| Compound | Space group | System | Theory | Result |
|---|---|---|---|---|
| ScSi2 | P21/m | on the lattice of TiSi2 | r2SCAN+D3(BJ) | density of states N(E) averaged over approximately EF ± 0.2 eV 0.316 states/eV per atom |
| CaCu3Si | I4mm | - | r2SCAN meta-GGA | density of states N(E) averaged over approximately EF ± 0.2 eV 0.406 states/eV per atom; direction-averaged Drude plasma frequency 5.498 eV; intraband plasma frequency ωp (E ∥ ab) 5.285 eV; Drude plasma frequency for light polarized along c 5.902 eV; direction-averaged ρλ 11.76 10⁻¹⁶ Ω m²; bulk resistivity × MFP, basal plane 12.31 10⁻¹⁶ Ω m² |
| Mn2Ni3RuSc2 | Fmmm | - | DFT (PBEsol) | density of states N(E) averaged over approximately EF ± 0.2 eV 0.627 states/eV per atom; spin polarization near the Fermi level -8.46 %; Hill shear modulus 58.96 GPa; aggregate Young's modulus Y (VRH) 156.3 GPa; largest atomic spin magnetic moment 3.497 μ_B; isotropic Poisson ratio (VRH) 0.325 |
| Cu4KP3 | R-3m | - | optB86b-vdW | density of states N(E) averaged over approximately EF ± 0.2 eV 0.469 states/eV per atom |
| D019 Ir3Mo | - | biaxial ε∥ = +1.2%, (11-20) plane | OFR2 | density of states N(E) averaged over approximately EF ± 0.2 eV 0.616 states/eV per atom; total energy per atom referenced to zero strain 9.041 meV/atom; average in-plane normal stress (+ tensile, − compressive) 8.652 GPa |
| Hf4Zr | I4/m | on the lattice of Sc4Zr | DFT-LDA | density of states N(E) averaged over approximately EF ± 0.2 eV 1.637 states/eV per atom |
| BaSr3Co2Pd2N2 | Fmmm | +0.5% biaxial strain in the (010) plane | r2SCAN+SOC | density of states N(E) averaged over approximately EF ± 0.2 eV 0.407 states/eV per atom; total energy per atom referenced to zero strain 0.635 meV/atom; average in-plane normal stress (+ tensile, − compressive) 0.991 GPa |
| HfIr2Si2 | I4/mmm | on the lattice of HfNi2Si2 | r2SCAN+rVV10 | density of states N(E) averaged over approximately EF ± 0.2 eV 0.255 states/eV per atom |
| Ga2InNSb2 | Cm | - | vdW-DF3-opt1 | density of states N(E) averaged over approximately EF ± 0.2 eV 0.159 states/eV per atom |
| NbPt2 | Immm | +3% shear strain between [100] and [001] | HSE06 hybrid DFT | density of states N(E) averaged over approximately EF ± 0.2 eV 0.413 states/eV per atom; average Fermi velocity 7.968 10⁵ m/s; total energy per atom referenced to zero strain 3.641 meV/atom; τ_shear 2.455 GPa |
| CGaTa2 MAX phase | - | - | HSEsol | density of states N(E) averaged over approximately EF ± 0.2 eV 0.293 states/eV per atom |
| Ba4CuZn | P4/mmm | - | r2SCAN meta-GGA | density of states N(E) averaged over approximately EF ± 0.2 eV 1.065 states/eV per atom; direction-averaged Drude plasma frequency 3.248 eV; intraband plasma frequency ωp (E ∥ ab) 3.390 eV; Drude plasma frequency for light polarized along c 2.944 eV; direction-averaged ρλ 18.55 10⁻¹⁶ Ω m²; bulk resistivity × MFP, basal plane 16.35 10⁻¹⁶ Ω m² |